First-principles data

TiN(111), with a full layer of F in the places of the next N, surface Ti atom (bonded to 3 N and 3 F; 1.3 Å below the surface's top heavy atom; one of 12 alike) by r2SCAN+rVV10 (remark: an idealized termination) -> Ti–N bond length 2.04 Å, Ti–F bond length 2.13 Å